Formula  System  Functional  Remark  Result
clean TiN(100)  reaction [C2H6N]* + Ru(C6H6)(chd) → [C2H6N]Ru(C6H6)* + chd (Ru(C6H6)(chd) = (benzene)(1,3-cyclohexadiene)ruthenium) at a full inhibitor layer of bis(dimethylamino)dimethylsilane (bound by SiMe2(NMe2)2 → SiC4H12N* + C2H6N*; 1.1 per nm²), 1.78 nm² surface unit cell  r²SCAN+rVV10  not checked against measurements; a spectator ligand has slipped on or left its metal  ΔE_rxn (separated reactants → separated products) 0.35 eV
bare W(110)  reaction HfCl4 → HfCl3* + Cl* at a full inhibitor layer of trimethoxy(propyl)silane (bound by Si(nPr)(OMe)3 → SiC5H13O2* + CH2O* + ½ H2; 2.0 per nm²), 1.48 nm² cell  rev-vdW-DF2//r²SCAN+rVV10  not checked against measurements; the inhibitors move aside, over an unknown barrier  reaction energy from the separated reactants to the adsorbed products -1.15 eV
decomposition of adsorbed RuCl(CO)2 to adsorbed RuCl(CO) and adsorbed CO on the Ru(0001) surface  -  r²SCAN+rVV10//rev-vdW-DF2  this method puts whole depositions too far uphill  ΔE of reaction with adsorbates at infinite separation -0.48 eV
Si(111), with one F on each top Si atom  etch step (*Si)2SiF2 + F2(g) → (*Si)SiF3 + *SiF (F2 breaking the Si-Si back bond; once the site has reacted with 1 F2), 1.15 nm² cell  r²SCAN+rVV10  not checked against measurements; a ligand bridges two atoms, which the equation doesn't show; an adsorbed atom starts beneath the surface; other bonds change too  E(product) − E(separated reactants) -6.37 eV